DFT results

1. one scandium atom incorporated on the titanium sublattice of Al3Ti at 4.0 Å below the aluminum-terminated (110) face: r²SCAN+rVV10 on rescaled rev-vdW-DF2 geometries (remark: the same calculation in rev-vdW-DF2 missed its lab check on pure metals) substitution energy (Sc taken from solid Sc, Ti returned to solid Ti) 0.27 eV
2. Ti substituted for one Si atom 0.3 Å below the Si-terminated C49-TiSi2(021) surface, axis setting a < c < b: RPBE on rescaled rev-vdW-DF2 geometries (remark: the same calculation in rev-vdW-DF2 missed its lab check on pure metals; the real surface would probably be partly covered by its own adatoms) substitution energy (Ti taken from solid Ti, Si returned to solid Si) 0.67 eV, segregation energy (from the like site 5.1 Å deep, negative if this site is favored) -0.53 eV